Calculated properties

Q: What does r2SCAN meta-GGA give for interstitial O near the a-Al2O3/a-InGaZn4O7 interface (7.0 Å into the amorphous InGaZn4O7 from interface 2, bonded to 1 In + 3 Zn at charge +2, bonded to 1 Ga + 2 In + 1 Zn at charge -2) (remark: one site in one model; a metastable level in HSE06; the glass itself may hold the carrier; the defect moves or rebonds away from this site; not converged with the cell's size; the same calculation in HSE06 missed its lab check)?
A: The thermodynamic charge-state transition energy (-1/-2) measured from the valence band top of amorphous InGaZn4O7 is 0.24 eV.

Task: estimate the HISS result for interstitial H near the a-HfO2/a-InGaZn4O7 interface (2.7 Å from interface 1 in a-HfO2, bonded to 1 O for q = +1 and to 1 Ga + 1 Zn for q = -1) (remark: one site in one model; a metastable level in HSE06; its depth differs with its charge; the same calculation in HSE06 missed its lab check).
Answer: thermodynamic charge-state transition energy (0/-1) measured from the valence band top of amorphous InGaZn4O7 1.86 eV